With r²SCAN, we obtain for a pair made of substitutional gold and substitutional tellurium in c-Si a lowest total energy found for defects 3.85 Å apart minus that of the nearest pair in the -1 charge state of 0.81 eV and a lowest total energy found for defects 4.52 Å apart minus that of the nearest pair in the -1 charge state of 1.10 eV. With r²SCAN, we obtain for a pair made of nitrogen-site arsenic and gallium-site zinc in hexagonal GaN (remark: As_N–Zn_Ga can rearrange into a lower defect) a lowest total energy found for defects 3.23 Å apart minus that of the nearest pair in the -1 charge state of -0.01 eV, a lowest total energy found for defects 3.73 Å apart minus that of the nearest pair in the -1 charge state of 0.09 eV, a lowest total energy found for defects 3.74 Å apart minus that of the nearest pair in the -1 charge state of 0.09 eV and a lowest total energy found for defects 4.54 Å apart minus that of the nearest pair in the -1 charge state of 0.12 eV. Calculations on a pair made of zinc-site aluminum and zinc-site silicon in zincite (ZnO) with r²SCAN yield a lowest total energy found for defects 4.56 Å apart minus that of the nearest pair in the +3 charge state of -0.48 eV. With r²SCAN, we obtain for a pair made of hafnium-site aluminum and hafnium-site indium in monoclinic HfO2 [P2_1/c, no. 14] a lowest total energy found for defects 4.54 Å apart minus that of the nearest pair in the -2 charge state of 0.15 eV. Calculations on a pair made of zirconium-site gallium and an oxygen monovacancy in monoclinic ZrO2 with r²SCAN yield a lowest total energy found for defects 4.91 Å apart minus that of the nearest pair in the +1 charge state of 0.81 eV and a lowest total energy found for defects 5.02 Å apart minus that of the nearest pair in the +1 charge state of 0.87 eV. Calculations on O on N's site next to Zn on Al's site in wurtzite AlN [P63mc] with r²SCAN yield a lowest total energy found for defects 3.08 Å apart minus that of the nearest pair in the 0 charge state of 0.58 eV, a lowest total energy found for defects 3.64 Å apart minus that of the nearest pair in the 0 charge state of 0.63 eV and a lowest total energy found for defects 4.37 Å apart minus that of the nearest pair in the 0 charge state of 0.62 eV. With r²SCAN, we obtain for a pair made of gallium-site hafnium and oxygen-site sulfur in monoclinic Ga2O3 a lowest total energy found for defects 3.53 Å apart minus that of the nearest pair in the +1 charge state of -0.65 eV, a lowest total energy found for defects 3.65 Å apart minus that of the nearest pair in the +1 charge state of -0.73 eV and a lowest total energy found for defects 4.4 Å apart minus that of the nearest pair in the +1 charge state of -0.43 eV. With r²SCAN, we obtain for a pair made of carbon-site oxygen and silicon-site scandium in 4H-SiC [P6_3mc, no. 186] a lowest total energy found for defects 3.61 Å apart minus that of the nearest pair in the +1 charge state of 1.70 eV.